Calculations on Ca(HSeO₄)₂·H₂O (space group P2₁/c) with r2SCAN+rVV10 yield a shear modulus of 23.6 GPa, a Young's modulus of 58.8 GPa, a Poisson ratio of 0.24, a density of 3.33 g/cm³, a hydrostatic bulk modulus of 37.1 GPa and a universal anisotropy index of 0.39.
With r2SCAN+rVV10, we obtain for Ni3PtSe8 (space group R-3m) a shear modulus of 16.2 GPa, a Young's modulus of 43.7 GPa, a Poisson ratio of 0.35, a density of 6.90 g/cm³, a hydrostatic bulk modulus of 37.2 GPa and a universal anisotropy index of 17.
Calculations on Fe1 Ga2 Ta6 (space group P-62m) with r²SCAN yield a shear modulus of 102 GPa, a Young's modulus of 263 GPa, a Poisson ratio of 0.28, a density of 14.4 g/cm³, a hydrostatic bulk modulus of 204 GPa and a universal anisotropy index of 0.19.
Calculations on MgHf2Al3 (space group P63/mmc) with r²SCAN yield a shear modulus of 80.8 GPa, a Young's modulus of 195 GPa, a Poisson ratio of 0.21, a density of 7.12 g/cm³, a hydrostatic bulk modulus of 111 GPa and a universal anisotropy index of 0.05.